First-principles data

Q: What does PBE0-D3(BJ)//ωB97X-D3(BJ) give for the gas-phase dissociative ionization e⁻ + RuH2F → RuH2⁺ (rearranged) + F + 2 e⁻ (remark: not checked against measurements; a species has a lower, rearranged form)?
A: The thermochemical threshold energy at 0 K is 11.51 eV.

Task: estimate the PBE0-D3(BJ)//ωB97X-D3(BJ) result for the gas-phase DI channel e⁻ + HfF(OH)2 → 2e⁻ + Hf(OH)2⁺ + F (remark: not checked against measurements).
Answer: thermochemical threshold energy at 0 K 13.09 eV

Task: estimate the ωB97M-V//ωB97X-D3(BJ) result for the gas-phase dissociative ionization e⁻ + CoCl(CO) → Co(CO)⁺ + Cl + 2 e⁻ (remark: not checked against measurements).
Answer: thermochemical threshold energy at 0 K 11.34 eV

Task: estimate the PBE0-D3(BJ)//ωB97X-D3(BJ) result for the gas-phase dissociative electron attachment e⁻ + Cu(dmap)2 → Cu(dmap) + dmap⁻ (dmap: 1-dimethylamino-2-propoxo) (remark: not checked against measurements).
Answer: thermochemical threshold energy at 0 K 2.02 eV

Task: estimate the r2SCAN-D4//ωB97X-D3(BJ) result for the gas-phase EI fragmentation pathway SiH2BrI + e⁻ → SiHBrI + H⁺ + 2e⁻ (remark: not checked against measurements).
Answer: thermochemical threshold energy at 0 K 17.13 eV

Q: What does PBE0-D3(BJ)//ωB97X-D3(BJ) give for the gas-phase EI fragmentation pathway GaH(NH2)2 + e⁻ → Ga(NH2)2 + H⁺ + 2e⁻ (remark: not checked against measurements)?
A: The thermochemical threshold energy at 0 K is 17.04 eV.

Q: What does ωB97M-V//ωB97X-D3(BJ) give for the gas-phase DI channel e⁻ + NiOF → 2e⁻ + NiF⁺ + O (remark: not checked against measurements; unsure, as CCSD(T) disagrees)?
A: The thermochemical threshold energy at 0 K is 12.89 eV.

Task: estimate the r2SCAN-D4//ωB97X-D3(BJ) result for the gas-phase dissociative ionization e⁻ + SnCl4(SMe2) → SnCl4⁺ + Me2S + 2 e⁻ (remark: not checked against measurements).
Answer: thermochemical threshold energy at 0 K 11.56 eV

Task: estimate the PBE0-D3(BJ)//ωB97X-D3(BJ) result for the gas-phase dissociative ionization e⁻ + NiCpF → NiCp + F⁺ + 2 e⁻ (remark: not checked against measurements).
Answer: thermochemical threshold energy at 0 K 22.59 eV

Q: What does r2SCAN-D4//ωB97X-D3(BJ) give for the gas-phase dissociative ionization e⁻ + AlMe2(NEt2) → AlMe(NEt2)⁺ + CH3 + 2 e⁻ (remark: not checked against measurements)?
A: The thermochemical threshold energy at 0 K is 9.09 eV.

Task: estimate the B2GP-PLYP-D3(BJ)//ωB97X-D3(BJ) result for the gas-phase dissociative electron attachment e⁻ + BF3(PMe3) → BF3⁻ + PMe3 (remark: not checked against measurements).
Answer: thermochemical threshold energy at 0 K 1.27 eV

Q: What does ωB97M-V//ωB97X-D3(BJ) give for the gas-phase DI channel e⁻ + ZrCl4(OH2) → 2e⁻ + ZrCl3(OH2)⁺ + Cl (remark: not checked against measurements)?
A: The thermochemical threshold energy at 0 K is 11.17 eV.

Task: estimate the CCSD(T)//ωB97X-D3(BJ) result for the gas-phase dissociative electron attachment e⁻ + CoBr(CO)2 → Co(CO)2 + Br⁻ (remark: not checked against measurements).
Answer: thermochemical threshold energy at 0 K -0.14 eV

Q: What does PBE0-D3(BJ)//ωB97X-D3(BJ) give for the gas-phase dissociative electron attachment e⁻ + AlMe2(SiCl3) → AlMe(SiCl3)⁻ + CH3 (remark: not checked against measurements)?
A: The thermochemical threshold energy at 0 K is 1.30 eV.

Q: What does ωB97M-V//ωB97X-D3(BJ) give for the CBr2I⁻ + I dissociation channel of electron attachment to an isolated CBr2I2 molecule (remark: not checked against measurements)?
A: The thermochemical threshold energy at 0 K is -0.73 eV.

Task: estimate the PBE0-D3(BJ)//ωB97X-D3(BJ) result for the gas-phase dissociative ionization e⁻ + RuCl2(NH2) → RuCl2 + NH2⁺ + 2 e⁻ (remark: not checked against measurements).
Answer: thermochemical threshold energy at 0 K 13.27 eV

Q: What does ωB97M-V//ωB97X-D3(BJ) give for the gas-phase dissociative electron attachment e⁻ + Ta(NtBu)Cl3 → TaCl3 + NtBu⁻ (remark: not checked against measurements; a ground state's spin is unsure; spin-contaminated)?
A: The thermochemical threshold energy at 0 K is 5.77 eV.

Task: estimate the r2SCAN-D4//ωB97X-D3(BJ) result for the gas-phase dissociative ionization e⁻ + Te(OH)(OiPr) → Te(OiPr)⁺ + OH + 2 e⁻ (remark: not checked against measurements).
Answer: thermochemical threshold energy at 0 K 10.69 eV

Task: estimate the CCSD(T)//ωB97X-D3(BJ) result for the gas-phase EI fragmentation pathway S(O)H2 + e⁻ → S(O)H + H⁺ + 2e⁻ (remark: not checked against measurements).
Answer: thermochemical threshold energy at 0 K 16.01 eV

Task: estimate the r2SCAN-D4//ωB97X-D3(BJ) result for the gas-phase dissociative ionization e⁻ + HNsBu2 → CH3CH2CH(CH3)NHC(CH3)CH2CH3⁺ + H + 2 e⁻ (parent molecule: di-sec-butylamine).
Answer: thermochemical threshold energy at 0 K 8.30 eV

Task: estimate the PBE0-D3(BJ)//ωB97X-D3(BJ) result for the gas-phase dissociative ionization e⁻ + HfCl3(OEt) → HfCl2(OEt) + Cl⁺ + 2 e⁻ (remark: not checked against measurements).
Answer: thermochemical threshold energy at 0 K 18.22 eV

Task: estimate the r2SCAN-D4//ωB97X-D3(BJ) result for the gas-phase DI channel e⁻ + CHF2Cl → 2e⁻ + CHF2⁺ + Cl.
Answer: thermochemical threshold energy at 0 K 12.38 eV

Task: estimate the ωB97M-V//ωB97X-D3(BJ) result for the gas-phase dissociative electron attachment e⁻ + GeMe2(OH)2 → GeMe(OH)2 + CH3⁻ (remark: not checked against measurements).
Answer: thermochemical threshold energy at 0 K 3.36 eV

Task: estimate the PBE0-D3(BJ)//ωB97X-D3(BJ) result for the gas-phase DI channel e⁻ + MoO(OH)2 → 2e⁻ + Mo(OH)2⁺ + O (remark: not checked against measurements; a ground state's spin is unsure).
Answer: thermochemical threshold energy at 0 K 13.60 eV

Task: estimate the r2SCAN-D4//ωB97X-D3(BJ) result for the gas-phase dissociative ionization e⁻ + HfCl4(NCMe) → HfCl3(NCMe) + Cl⁺ + 2 e⁻ (NCMe: acetonitrile) (remark: not checked against measurements).
Answer: thermochemical threshold energy at 0 K 17.51 eV

Q: What does ωB97M-V//ωB97X-D3(BJ) give for the gas-phase dissociative ionization e⁻ + MoOCl(NEt2) → MoO(NEt2)⁺ (rearranged) + Cl + 2 e⁻ (remark: not checked against measurements; a ground state's spin is unsure)?
A: The thermochemical threshold energy at 0 K is 11.13 eV.

Task: estimate the CCSD(T)//ωB97X-D3(BJ) result for neutral loss of SH on electron ionization of gaseous Ge(SH)3 (products: Ge(SH)2⁺ + SH + 2 e⁻) (remark: not checked against measurements).
Answer: thermochemical threshold energy at 0 K 10.29 eV

Q: What does PBE0-D3(BJ)//ωB97X-D3(BJ) give for the gas-phase dissociative ionization e⁻ + TiCl2(NMe2)2 → TiCl(NMe2)2 + Cl⁺ + 2 e⁻ (remark: not checked against measurements)?
A: The thermochemical threshold energy at 0 K is 17.44 eV.

Q: What does PBE0-D3(BJ)//ωB97X-D3(BJ) give for the gas-phase EI fragmentation pathway SiHFCl2 + e⁻ → SiHFCl + Cl⁺ + 2e⁻ (remark: not checked against measurements)?
A: The thermochemical threshold energy at 0 K is 17.73 eV.

Q: What does PBE0-D3(BJ)//ωB97X-D3(BJ) give for neutral loss of CH2F on electron ionization of gaseous CHF2CF2CH2F (products: CHF2CF2⁺ + CH2F + 2 e⁻) (parent molecule: 1,1,2,2,3-pentafluoropropane)?
A: The thermochemical threshold energy at 0 K is 12.77 eV.

Task: estimate the PBE0-D3(BJ)//ωB97X-D3(BJ) result for the gas-phase dissociative ionization e⁻ + GaH(NMe3) → Ga(NMe3) + H⁺ + 2 e⁻ (remark: not checked against measurements).
Answer: thermochemical threshold energy at 0 K 16.38 eV

Task: estimate the B2GP-PLYP-D3(BJ)//ωB97X-D3(BJ) result for the gas-phase dissociative electron attachment e⁻ + SnCp(OH) → Sn(OH)⁻ + Cp (remark: not checked against measurements).
Answer: thermochemical threshold energy at 0 K 2.03 eV